Computed values

We ran r2SCAN+rVV10 on the band of the O-H stretch of weakly hydrogen-bonded OH bonded to Si (the higher in wavenumber of 2 such; 3 modes per cell) at the reacting site before the step O-H* + HfBr4 → O-HfBr3* + HBr on α-cristobalite SiO2(101) surface with 4.9 single silanol groups per nm² (simulation cell of 1.6 nm²) and found that its mean length of the bonds involved in the stretch is 0.964 Å, its Cartesian IFC between the bonded atoms in the bond direction is 48.9 eV/Å² and its length of the H···O hydrogen bond is 2.55 Å.